1. MgRhCuZn in #216: r2SCAN volume 13.7 Å³/atom
2. Cs2TlUCl8 in P2/m: r²SCAN+U volume 39.3 Å³/atom
3. pyrochlore Tl2Ru2O7: r2SCAN volume 12.1 Å³/atom
4. Ca2Pd3AuGa4 in #115: r2SCAN volume 19.2 Å³/atom
5. LaMg7Ni5 in Imm2: r2SCAN volume 16.9 Å³/atom
6. Y6Rh5Cu in #65: r2SCAN volume 20.1 Å³/atom
7. Sr12Au6Sn in #204: r2SCAN volume 35.7 Å³/atom
8. YAgNpS4 in #74: r²SCAN+rVV10 volume 25.1 Å³/atom
9. Na3BaSr2BiSb2 in #38: r²SCAN+rVV10 volume 33.0 Å³/atom
10. KNpO2(CO3) in #194: r²SCAN+U volume 14.2 Å³/atom
11. RhPt2 in #139: r2SCAN volume 14.9 Å³/atom
12. VCrNi14 in #123: r2SCAN volume 10.7 Å³/atom
13. Sr3Pd4As4 in Immm: r2SCAN volume 21.8 Å³/atom
14. Sr2Fe2Ge2C in C2/m: r2SCAN volume 19.7 Å³/atom
15. BaCaReN3 in #194: r2SCAN volume 19.1 Å³/atom
16. CaIn2Sb2 in #194: r²SCAN+rVV10 volume 31.7 Å³/atom
17. ZrPd4Sb in #65: r2SCAN volume 16.8 Å³/atom
18. Sc2Ru5GaSi2 in P4/mbm: r2SCAN volume 14.8 Å³/atom
19. Ra3Cu2H8 in #166: r2SCAN volume 15.8 Å³/atom
20. K2LaUTe4 in #10: r²SCAN+rVV10 volume 37.8 Å³/atom
21. Ba2RhIr3Sb4 in #115: r2SCAN volume 23.2 Å³/atom
22. MnFe3(PO4)4 in #31: r²SCAN+U volume 11.4 Å³/atom
23. In7Bi5 in #8: r²SCAN+rVV10 volume 29.7 Å³/atom
24. Ra2PoSe2 in #139: r²SCAN+rVV10 volume 37.6 Å³/atom